- Al(CH₃)₂Cl + Si₂Cl₆ → Al(SiCl₃)(CH₃)₂ + SiCl₄ silylation transition state in the gas phase, via the spin-singlet route: ωB97X-D3(BJ) Si-Cl distance (forming bond) 2.11 Å, Si-Cl Mayer bond order (forming bond) 0.96